Simulation summary

the rubidium manganese lead sulfide Rb2MnPbS4 (space group I-42m) was studied in AM05 (remark: not the ground state), where its magnetization M equals 0.00 μB per atom.

anhydrous copper nitroprusside (FeCuC5N6O) was studied in DSH, where its magnetization M equals 0.07 μB per atom.